{"formula": "BaHg2Ga3", "sg": "No. 191", "xc": "PET-MAD-S 1.6 (machine-learned potential)", "bulk modulus B [GPa]": 43}
{"formula": "Ti4CrAlN2", "sg": "P-6m2", "xc": "DFT-PBEsol", "density of states within about 0.2 eV of the Fermi energy [states/eV per atom]": 0.697, "spin polarisation near the Fermi level [%]": -6.42, "Hill shear modulus [GPa]": 92.04, "VRH Young's modulus [GPa]": 230.9, "second-order elastic constant C11 [GPa]": 312.1, "second-order elastic constant C12 [GPa]": 98.36}
{"formula": "AuSiAs", "sg": "P1", "case": "P substituting for Si (site 2 of 2), 1 in 12", "xc": "DFT-HSE06", "calculated widest band gap in the vicinity of the Fermi level [eV]": 0.657, "calculated E_LUMO − E_HOMO [eV]": 0.000}
{"formula": "La2Zn2CdGa2", "sg": "C2/m", "xc": "SevenNet-0 (machine-learned potential)", "heat of formation [eV atom⁻¹]": -0.50}
{"formula": "(010)-oriented In3NAsSb surface", "sg": "No. 8", "case": "film 8.2 angstroms in thickness", "xc": "DFT-PBEsol", "calculated electronic band gap [eV]": 0.68}
{"formula": "(010)-oriented Ba3MgGe2 surface", "sg": "No. 72", "case": "film 23.0 angstroms in thickness", "xc": "HSE12+SOC", "calculated lowest direct bandgap [eV]": 0.684}
{"formula": "MgIr4", "case": "slab cut parallel to the (110) plane, approx. thickness: 13 Å, orientation: {210} (parent cubic basis)", "xc": "DFT-HSE06", "electron work function [eV]": 5.12}
{"formula": "WMoNi2", "sg": "No. 123", "case": "vanadium atom occupying a tungsten lattice site, 1-in-8 replacement", "xc": "DFT-r2SCAN", "cell length a [Å]": 3.712, "c-axis length [Å]": 3.747, "average bond length at the dopant site (12 nearest neighbors) [Å]": 2.615, "change in cell volume per atom [%]": -0.668}
{"formula": "(110)-oriented Mn5ZnGa4 surface", "sg": "No. 123", "case": "film 7.6 angstroms in thickness", "xc": "HSE03", "remark": "doubtful: it includes the strain energy of another functional's geometry", "surface formation energy [J/m^2]": 0.74}
{"formula": "(100)-oriented Y4CuIn surface", "sg": "No. 11", "case": "film 10.4 angstroms in thickness", "xc": "DFT-PBEsol", "density of states within about 0.2 eV of the Fermi energy [states/eV per atom]": 1.262}
{"formula": "Mg3Y3PtPd2", "sg": "No. 157", "case": "tin atom occupying a magnesium lattice site (SnMg), 1-in-9 replacement", "xc": "r2SCAN+SOC", "remark": "doubtful: it includes the strain energy of another functional's geometry", "energy of substitution [eV]": -0.79}
{"formula": "zinc telluride", "sg": "No. 166", "xc": "rSCAN", "remark": "doubtful", "electron effective mass m* [m₀]": 0.17, "lab value": "ZnTe (cubic, F-43m): electron mass = 0.122 m_e"}
{"formula": "(11-20)-oriented MgCd2S2Te surface", "sg": "No. 156", "case": "film 4.2 angstroms in thickness", "xc": "DFT-r2SCAN", "electron affinity [eV]": 3.31}
{"formula": "(001)-oriented Ti8Nb surface", "sg": "No. 139", "case": "film 8.0 angstroms in thickness", "xc": "DFT-HSE06", "remark": "doubtful: it includes the strain energy of another functional's geometry", "surface formation energy [J/m^2]": 1.81}
{"formula": "Zr3CP", "sg": "Cmcm", "xc": "DFT-r2SCAN", "average volume per atom [A^3/atom]": 16.7}
{"formula": "BaCa2Br6", "sg": "No. 162", "xc": "PET-OMat-S (machine-learned potential)", "bulk modulus B [GPa]": 19}